Computed values

* KRbMgZn$_2$Se$_4$ (No. 8): r2SCAN meta-GGA volume 25.9 Å³/atom
* cubic CaZrF$_6$: GGA-PBEsol computed band gap 6.98 eV
* SrCaLa2Au (P4/mmm): r2SCAN meta-GGA density of states within about 0.2 eV of the Fermi level 1.464 states/eV per atom, Drude plasma energy (mean over directions) 2.787 eV, Drude plasma energy (in the basal plane) 3.015 eV, Drude plasma energy (along c) 2.264 eV, resistivity times mean free path, ρλ (mean over directions) 20.71 10⁻¹⁶ Ω m², resistivity times mean free path, ρλ (in the basal plane) 18.72 10⁻¹⁶ Ω m²
* WTaGeSi$_3$ (No. 8): HSE06 hybrid DFT volume 14.3 Å³/atom